First-principles data

[HSE] H interstitial near the amorphous Al2O3/amorphous In3GaZn2O8 interface, 0.5 Å into the amorphous In3GaZn2O8 from interface 1, bonded to 1 O at charge +1, bonded to 1 In + 1 Zn at charge -1 (remark: one site in one model; shallow levels aren't counted; its depth differs with its charge): stable charge state q for any E_F in the a-In3GaZn2O8 gap = 1 e
[HISS] V_O–F complex near the a-HfO2/a-In3GaZn2O8 interface, 6.4 Å into the amorphous In3GaZn2O8 from interface 1 (remark: one site in one model; shallow levels aren't counted): stable charge state q for any E_F in the a-In3GaZn2O8 gap = 1 e